With harmonic transition-state theory on r2SCAN+rVV10//rev-vdW-DF2, we obtain for the reaction SiHN(CH3)2* → SiN(CH3)2* + H* on Si-terminated Mo5Si3(110) (remark: the same calculation in rev-vdW-DF2 missed its lab check on barriers) a log10 of the forward rate constant in s⁻¹ (200 °C) of 8.0, a log10 of the forward rate constant in s⁻¹ (300 °C) of 8.9, a log10 of the forward rate constant in s⁻¹ (400 °C) of 9.6 and a log10 of the backward rate constant in s⁻¹ (300 °C, per site at unit coverages) of 5.5.
Calculations on an inhibitor layer of butanethiol (bound by BuSH → C4H9S* + ½ H2) on bare copper(110) (in-plane cell area 1.08 nm²) with r2SCAN+rVV10 (remark: this method missed its lab check on layers' densities and losses) yield a reaction energy per added molecule (from 0 to 0.9 per nm²) of -2.01 eV, a reaction energy per added molecule (from 0.9 to 1.9 per nm²) of -2.15 eV, a reaction energy per added molecule (from 1.9 to 2.8 per nm²) of -2.15 eV, a reaction energy per added molecule (from 2.8 to 3.7 per nm²) of -1.71 eV, a reaction energy per added molecule (from 3.7 to 4.6 per nm²) of -1.80 eV and a reaction energy per added molecule (from 4.6 to 5.6 per nm²) of -1.18 eV.